Within PET-OMat-S (machine-learned potential), orthorhombic CoNiPd4 in Amm2 is found to have a bulk modulus K of 163 GPa. cubic TaMo2 in Fd-3m (on the lattice of TaV2) was studied in r2SCAN, where its bulk modulus K equals 396 GPa. Within MACE-MPA-0 (machine-learned potential), Pd5Zn3 in Cmmm is found to have a bulk modulus K of 136 GPa. Within LDA, tetragonal CrAl in P4/nmm is found to have a bulk modulus K of 175 GPa. Within PBEsol, rhombohedral Ta4C3P in R-3m is found to have a bulk modulus K of 288 GPa. Within N12, MgAc2O4 in I4/mmm is found to have a bulk modulus K of 142 GPa. Within PET-OMat-S (machine-learned potential), monoclinic Lu3Ru2Zn4 in C2/m (on the lattice of La3Ru2Zn4) is found to have a bulk modulus K of 22 GPa. Within r2SCAN, tetragonal TiMo8 in I4/mmm is found to have a bulk modulus K of 251 GPa. orthorhombic Fe7Pd in Pmmm was studied in EAM (force field), where its bulk modulus K equals 174 GPa. Within r2SCAN, hexagonal CsYS2 in P6_3/mmc is found to have a bulk modulus K of 45 GPa. CuCoSn4 in I422 was studied in PET-OMat-S (machine-learned potential), where its bulk modulus K equals 69 GPa. Within PBEsol, cubic VCo2 in Fd-3m is found to have a bulk modulus K of 262 GPa. Within PET-OMat-S (machine-learned potential), tetragonal Ti2Mn2Pt2AlGe in P-4m2 is found to have a bulk modulus K of 176 GPa. tetragonal MgZrRuRh in P-42m was studied in PBEsol, where its bulk modulus K equals 163 GPa. Within PET-OMat-S (machine-learned potential), trigonal WSi7C8 in P3m1 is found to have a bulk modulus K of 212 GPa. tetragonal Mn2IrNi3Ga2 in P-4m2 was studied in LDA, where its bulk modulus K equals 215 GPa.